DFT results

Task: estimate the r2SCAN+rVV10 result for the band of the antisymmetric deformation of CH3 bonded to N (mixed with the antisymmetric deformation of CH3 bonded to C; 6 modes per cell) at the reacting site after the step N-H* + Hf(NEtMe)4 → N-Hf(NEtMe)3* + HNEtMe on α-cristobalite SiO2(101) surface with 4.9 NH2/nm² (cell covering 1.6 square nanometres) (remark: not checked against measurements; one of several forms of this termination; the product may have lower forms).
Answer: integrated IR absorption intensity per cell, polarised along the surface normal 6.7 km/mol

Q: What does rev-vdW-DF2 give for the band of the rock of CH3 bonded to Ge (2 modes per cell) at the reacting site after the step SiH3CH3(g) → SiH3* + CH3* (at neighbouring atoms of two dimers in one row (bare Ge and bare Ge)) on Si(001)-(2×1) surface terminated with hydrogen except at the reaction site (cell covering 2.4 square nanometres) (remark: not checked against measurements; the product may have lower forms)?
A: The integrated IR absorption intensity per cell, polarised along the surface normal is 0.5 km/mol.